First-principles data

Compound & Space group & Theory & Intralayer electron effective mass [m0] & Density-of-states mass of conduction electrons [m0] & Effective density of states at the conduction band edge at 300 K [cm⁻³] & Energy separation between the two lowest conduction bands [eV] & Hole effective mass m$_{h}$* [m0] & in-plane hole effective mass [m0] \\
\hline
AgHgBr$_{3}$ & Cmc2$_{1}$, #36 & r2SCAN+rVV10 & 0.37 & 0.37 & 5.5e+18 & 0.99 & 1.9 & 2.2 \\